Crystal, Space group, Case, Functional, Remark, Result
amorphous Ga-Zn-O with Ga:Zn = 1:5, -, "Zn atom (with a share of the trapped electrons; neighbours O at 1.97, 2.12 and 2.18 Å; nearest metal Zn at 2.46 Å; 1.78 Å from the defect) at an O vacancy holding one H (charge -1; as H on metal; the missing O was bonded to 4 Zn; nearest metals Zn at 1.6 Å, Zn at 1.8 Å, Zn at 2.1 Å, Zn at 2.3 Å and Zn at 3.1 Å)", HSE06 ΔSCF on r2SCAN geometries, "not checked against measurements; a learned potential made the glass; it may ionize in a larger cell; metals trap two of the electrons, and in HSE06 such forms are almost never as stable as charge +1; without the cell's charged background, about 0.2 eV higher per unit of positive charge", Zn 2p core-level binding energy shift relative to the Zn average in the defect-free film 0.16 eV
amorphous In-Ga-Zn-O (In:Ga:Zn = 3:2:1), -, "O atom (bonded to 2 In and 2 Ga; 3.13 Å from the defect) at an O vacancy holding one H (charge +1; as H on metal; the missing O was bonded to 1 In, 1 Ga and 1 Zn; nearest metals Ga at 1.8 Å, In at 2.1 Å, Zn at 2.3 Å, Ga at 3.1 Å and In at 3.7 Å)", r2SCAN, "not checked against measurements; a learned potential made the glass; without the cell's charged background, about 0.2 eV higher per unit of positive charge; with the core hole its sign may differ", O 1s BE shift (initial state only) vs. mean O BE of the defect-free film 0.00 eV; initial-state chemical shift of the O 1s XPS binding energy from the same atom's defect-free value 0.13 eV
bilayer of α-In2Se3-type Al2Se3 (fourfold side down) in AbBcA CaAbC stacking, -, "atomic planes listed from the bottom, A/B/C for anions and a/b/c for cations", HSE06-D3(BJ) on r2SCAN+rVV10 geometries, "not checked against measurements; sensitive to the layer spacing, which this method didn't relax", E − E(AbBcA BcCaB) 6.92 meV per unit cell
RuTi, Pm-3m, "vacancy-mediated migration of magnesium, on the Ti sublattice, in a pair with one Ti vacancy", PBEsol on r2SCAN geometries, the same calculation in r2SCAN missed its lab check; may not be converged with the cell's size; an upper bound, diffusion activation energy at constant vacancy concentration 3.00 eV
Si interstitial in a-W39Si23N38, -, "largest-void insertion with ionic relaxation, mean of the per-site values", PBEsol on r2SCAN geometries, the same calculation in r2SCAN missed its lab check; a learned potential made the glass; the glass settled further at some sites; single hops understate the barrier to diffusion, "single-hop diffusion barrier, easiest hop 1.52 eV; solution energy at the transition state of the lowest-barrier hop (bulk Si reference) 1.01 eV"
monoclinic hafnium oxide, -, "vacancy–tungsten defect pair (VO–WHf), charge +2, spin 1, on the O site with 3 Hf at a mean 2.08 Å, about C1 symmetry, nucleus: O with 1 W at 2.00 Å and 2 Hf at 2.12 to 2.14 Å, 2.0 Å from the atom with the most spin", DD-PBE0 on HSE06 geometries, "the sign means little, as η is near 1", electric quadrupole interaction constant eQV_zz/h of O-17 3.04 MHz
monoclinic zirconia, P2_1/c, "tantalum–strontium defect pair (TaZr–SrZr), charge 0, spin 1/2, about C1 symmetry, nucleus: O with 1 O at 2.09 Å and 4 Zr at 2.22 to 2.47 Å, 2.09 Å from the atom with the most spin", HSE06, this charge is never the stable one, "isotropic ¹⁷O hyperfine constant A_iso -79.4 MHz; axial component of the ¹⁷O hyperfine tensor, (A∥ − A_iso)/2 -70.0 MHz; electric quadrupole interaction constant eQV_zz/h of O-17 -6.52 MHz; asymmetry parameter η 0.02; Voronoi spin population of the atom 0.431 electrons; s-orbital spin population in the atom's PAW sphere 0.012 electrons"
β-Si3N4(0001) with 6.0 NH2 and 6.0 NH per nm², -, "reaction N-H* + Pt(MeCp)Me3 → N-Pt(MeCp)Me2* + CH4 (first ligand exchange), 1.50 nm² cell", transition-state theory on HSE06-D3(BJ)//r2SCAN+rVV10, r2SCAN+rVV10 missed its lab check on barriers, log10(k/s⁻¹) from the adsorbed state at 100 °C -14.5; log10(k/s⁻¹) from the adsorbed state at 200 °C -8.8; log10(k/s⁻¹) from the adsorbed state at 300 °C -5.1; log10(k/s⁻¹) from the adsorbed state at 400 °C -2.4
MgZnSe2, P-4m2, "iridium substituting for magnesium (IrMg), ordered alloy", r2SCAN+rVV10 with HSE06 band edges, -, "zero-phonon line energy E_ZPL for capture of an electron by the defect with charge +1 1.82 eV; relaxation energy E_rel (electron capture, initial charge +1) 0.35 eV; mean energy of the phonons coupled to electron capture by a center of charge +1 23 meV; HR factor S, lower limit (e⁻ capture, charge state +1) 15.0; classical electron capture barrier for charge state +1 1.57 eV; 300 K emission peak width (FWHM) for capture of a CBM electron by the +1 charge state 0.33 eV"
hexagonal La2O3, P-3m1, "N on O's site next to interstitial H, charge +1, spin 1/2, on the O site with 6 La at a mean 2.73 Å, about C1 symmetry, nucleus: H with 1 N at 1.03 Å and 3 La at 2.47 to 2.52 Å, part of the defect, 1.03 Å from the atom with the most spin", PBEsol on HSE06 geometries, this charge is never the stable one; another electronic state than HSE06's, isotropic hyperfine constant a of the ¹H nucleus -32.3 MHz; T(¹H) (A∥ = A_iso + 2T) 20.6 MHz; Voronoi spin population of the atom 0.047 electrons
MoO2I2 on NH/Mo(110) at a precoverage of 10.7 NH/nm², -, slab area 1.12 × 10⁻¹⁴ cm² per cell, r2SCAN+rVV10//rev-vdW-DF2, "the same calculation in rev-vdW-DF2 missed its lab check on clean surfaces; the layer rearranges into a higher form than its reference, and a lower one may exist", "adsorption energy, with more negative values meaning stronger binding -3.50 eV"
"one P atom + pristine 1L-MoS2 (1H phase, no substrate)", -, -, RPBE-D3(0) on r2SCAN+rVV10 geometries, barely checked against measurements; a lower state that displaces an atom of the sheet isn't counted, "atomic binding energy at the strongest binding site (free-atom reference, exothermic positive) 0.87 eV"
initially bare MgO(100) surface with O replaced by 2 F (0.7 per nm²), -, "recoil ejection of F from the surface, outward normal impulse on the fluorine atom, bound to the surface via 5 magnesium neighbors and recessed 1.86 Å from the highest atom, 1.41 nm² simulation cell at 0 K", r2SCAN molecular dynamics, not checked against measurements, estimated final outward KE of ejected F following a recoil of 15.3 eV 0.60 eV
Mg3CdTe4, P-43m, "Sn on Te's site, an ordered alloy", r2SCAN+rVV10 with HSE06 band edges, a further charge may be stable; a charge may not be stable, lowest value of q among the stable charge states -2 e
V_O in a-In-Ta-O (In:Ta = 5:1), -, averaged over sites, DD-PBE0, "a learned potential made the glass; not checked against measurements; single trapped electrons weren't searched, and may be lower in hybrids; at some sites another trap is over 1 eV lower", "+2/0 transition level below the conduction band, with both charges kept at one site 0.31 eV"
amorphous In-Ga-Zn-O (In:Ga:Zn = 4:2:3), -, "O atom (of a hydroxyl; neighbours Zn at 2.10 Å (which has 4 O), In at 2.16 Å (6 O), In at 2.25 Å (6 O); H at 0.989 Å; 0.99 Å from the defect) at interstitial H (charge +1; as a hydroxyl; nearest metals Zn at 2.4 Å, Zn at 2.5 Å, Ga at 2.6 Å, In at 2.7 Å and In at 2.8 Å), broadened by 1 eV, energy scale aligned to the experimental peak of ZnO", r2SCAN with half a core hole, not checked against measurements; a learned potential made the glass, O K-edge σ_abs at peak 1 of 2 0.71 Mb; cross section at the 2nd of 2 maxima in the O K-edge NEXAFS 1.47 Mb
RuO4* → RuO3* + O* on Ru/Si-terminated CsCl-type RuSi(110) with 6.2 Cl/nm² preadsorbed, -, slab area 0.97 × 10⁻¹⁴ cm² per cell, r2SCAN+rVV10//rev-vdW-DF2, "the same calculation in rev-vdW-DF2 missed its lab check on clean surfaces' barriers; the saddle has no imaginary mode on a rigid slab; the surface itself rearranges; the layer rearranges into a higher form than its reference, and a lower one may exist; the search may have missed a lower arrangement of the layer", "transition-state energy referenced to the vapour-phase reactant -4.50 eV; ΔΔE_TS (covered − clean, each vs. gas phase) 0.05 eV"
the gas-phase dissociative ionization e⁻ + Ga(MeCp)Me → GaMe + MeCp⁺ + 2 e⁻, -, -, CCSD(T)//ωB97X-D3(BJ), not checked against measurements; a ground state's spin is unsure, 0 K thermochemical threshold energy 9.28 eV
sinoite (disilicon dinitride oxide), -, "vanadium substituting for silicon, charge -1, spin 1, about C1 symmetry, nucleus: N with 2 Si at 1.67 Å and 1 V at 1.95 Å, 1.95 Å from the atom with the most spin", HSE06, -, isotropic ¹⁴N hfcc -4.39 MHz; ¹⁴N anisotropic hyperfine constant b (A∥ = a + 2b) 0.21 MHz; Voronoi spin population of the atom 0.029 electrons; s-orbital spin population in the atom's PAW sphere -0.003 electrons; local p-channel spin population (PAW-sphere projection) -0.003 electrons
amorphous In-Ga-Zn oxide (In:Ga:Zn = 1:1:2), -, "O atom (of a hydroxyl; neighbours Zn at 1.90 Å (which has 4 O), Zn at 2.06 Å (4 O), In at 2.32 Å (6 O); H at 1.008 Å; 1.01 Å from the defect) at interstitial H (charge +1; as a hydroxyl; nearest metals Zn at 2.4 Å, Zn at 2.6 Å, Zn at 2.8 Å, Ga at 2.9 Å and In at 3.0 Å), 1 eV broadening, energy scale calibrated to ZnO's measured peak", r2SCAN with a full core hole, not checked against measurements; a learned potential made the glass; includes a lasting rearrangement of the glass, O K-edge σ_abs at peak 1 of 4 1.04 Mb; cross section at the 2nd of 4 maxima in the O K-edge NEXAFS 1.44 Mb; O K-edge XANES peak cross-section (peak 3 of 4) 0.59 Mb; σ_abs at the 4th of 4 O K-edge maxima 0.44 Mb
amorphous InGaZnO4 with 6.9 OH groups/nm², -, "surface Ga atom (bonded to 3 O, and to N of the adsorbate; 1.0 Å below the adsorbate-free surface's top heavy atom) beside the adsorbed product of the step O-H* + Ta(NtBu)(NEt2)3 → O-Ta(NtBu)(NEt2)2* + HNEt2, adsorption density 0.86 nm⁻²", r2SCAN ΔSCF on r2SCAN+rVV10 geometries, "its lab check passed, but had no case like this; one small patch, and a learned potential made the glass; the surface is metastable, as it has a lower form; its calibration, in a metal, may not carry over; the product may have lower forms", BE(Ga 2p3/2) relative to E_vac of the surface prior to adsorption (single-line experimental calibration) 1121.95 eV
Si(110) slab with H atoms on the remaining surface sites, -, "gain peak (mostly the Si-H stretch of SiH bonded to three Si) in the infrared difference spectrum (after less before, reacting groups only, field normal to the surface, 20 cm-1 line width) of the step SiH2Cl2(g) → SiH2Cl* + Cl* (at two bonded surface atoms (bare Si and bare Ge)), computational cell 1.3 nm² in area", r2SCAN+rVV10, not checked against measurements; the product may have lower forms, ΔIIR gained per cell (equal-height single line) 11 km/mol
amorphous Ga-Zn oxide (Ga:Zn = 1:2), -, "Zn atom (neighbours O at 1.86, 1.90, 2.02 and 2.13 Å; nearest metal Zn at 2.91 Å), defect-free, quenched sample 3", r2SCAN ΔSCF, not checked against measurements; a learned potential made the glass, Zn 2p core-level binding energy shift relative to the Zn average in the defect-free film -0.57 eV
an O vacancy with added H and F near the interface of amorphous HfO2 on amorphous SiO2, -, 1.2 Å into the amorphous HfO2 from interface 1, HSE06, one site in one model; a nearby site is lower; a lower state of another sort isn't counted; a lower structure may be missing; not checked against measurements, "energy of the passivating reaction with atom exchange against H2 and F2 molecules (negative when exothermic), Fermi level mid-gap in amorphous HfO2 -4.87 eV; ΔE_pass for passivation by HF (exothermic < 0), EF at midgap of a-HfO2 -1.96 eV"
pristine Pt(111), -, "O atom (bonded to C, and to Pt of the surface) of intact adsorbed HCOOH, adsorption density 0.94 nm⁻²", RPBE ΔSCF on r2SCAN+rVV10 geometries, -, "O 1s core-level binding energy (CLBE, Fermi-level reference, aligned to one measured peak) 531.87 eV"
a shorted capacitor of polar (Pca21) ZrO2 (111) between Ru(0001) electrodes, -, "6 cation planes thick, hcp Ru strained to fit the film, abrupt single-domain model, polarization counted from cubic fluorite, with 1/2 N added for each outermost cation at its top interface, polarized away from the top interface", LDA on r2SCAN+rVV10 geometries, not checked against measurements; includes any change in the interface's reconstruction, "uncorrected N incorporation energy at the stoichiometric interface, referenced to N2 at 0 K -0.82 eV per N added"
amorphous In-Ga-O with In:Ga = 1:2, -, "In atom (with a share of the trapped electrons; neighbours O at 2.19, 2.20 and 2.46 Å; nearest metal In at 3.01 Å; 2.85 Å from the defect) at interstitial H (charge -1; as a hydroxyl; nearest metals Ga at 2.5 Å, Ga at 2.6 Å, In at 2.9 Å, In at 3.1 Å and Ga at 3.3 Å)", r2SCAN, "such values missed their lab check, which had only other elements; a learned potential made the glass; it may ionize in a larger cell; metals trap two of the electrons, and in HSE06 such forms are almost never as stable as charge +1", quadrupole coupling constant C_Q of ¹¹⁵In 300 MHz; electric field gradient asymmetry parameter 0.25
4H-silicon carbide, -, "cadmium substituting for silicon (CdSi), 4H polytype, charge +1, spin 3/2, on the hexagonal site of Si, about C3v symmetry, nucleus: Si with 4 C at 1.86 to 1.89 Å, 1.86 Å from the atom with the most spin, mean of 6 alike", r2SCAN on HSE06 geometries, -, Voronoi spin population of the atom 0.006 electrons
adsorbate cyclo[CCHCHCHCHCH] on a Ti5Si3(0001) slab with Si and Ti both in the terminating layer, -, -, RPBE//rev-vdW-DF2, the same calculation in rev-vdW-DF2 missed its lab check; the program warned about an electronic state, formation energy referenced to gas-phase CH4 and H2 7.17 eV
"AlN(10-10) terminated by one NH2 per top Al and one H per top N, after NH2→Br substitution of 2.2 per nm²", -, "periodic surface cell, 0.93 nm² in area", r2SCAN+rVV10, -, "mean Bader charge of added Br bonded to 1 Al -0.79 e; r(Br-Al), average bond length for added Br atoms bonded to 1 Al 2.344 angstrom"
intermediate in the aqueous oxidation of the Si-As bond of SiH2(OH)-AsH2 (a cluster model of arsenic-doped silicon) by peracetic acid with HF, -, "3 further explicit waters, etchant at 1 mol/L, its parts already together, multistep oxidation; at this point: adduct", ωB97M-V/SMD//B3LYP-D4, -, bond order (Wiberg) of the Si–As linkage to the departing fragment 0.80; IAO charge on the central Si atom 1.05 e; IAO atomic charge on the departing As atom -0.25 e
hexagonal gallium nitride, -, "tungsten interstitial (W_i), charge +1, spin 1/2, about Cs symmetry, nucleus: Ga with 4 N at 1.88 to 1.96 Å, 3.51 Å from the atom with the most spin", HSE06, the isotropic part lacks core polarization, A_iso(⁶⁹Ga) 56.1 MHz; ⁶⁹Ga anisotropic hyperfine parameter b (A∥ = a + 2b) 2.74 MHz